Calculated properties

[DFT-LDA] silver mercury bromide Ag₂HgBr₄ (I4̄2m, tetragonal), (101) slab, 16.1 Å film: E_vac − E_CBM = 5.41 eV
[r2SCAN meta-GGA] titanium sulfide TiS (P6₃/mmc, hexagonal), Co_Ti center, 1 in 18 (remark: doubtful: the cells may be in different spin or electronic states, so their differences needn't come from the stated change): DOS within ~0.4 eV of EF = 0.571 states/eV per atom, total spin magnetic moment of the cell = 4.446 μB
[HSE06 hybrid DFT] Cs₂RuO₂Cl₄ (100) surface (I4/mmm, tetragonal), 10.9 Å film: mean distance to the closest neighbouring atom = 2.399 angstrom, z_max − z_min of the slab's atomic positions = 10.56 angstrom, min. internuclear distance = 1.691 angstrom
[HSE06 hybrid DFT] intermetallic Mo₂IrCo (110) surface (P4/mmm, tetragonal), 3.8 Å film (remark: doubtful): DOS within ~0.2 eV of EF = 0.725 states/eV per atom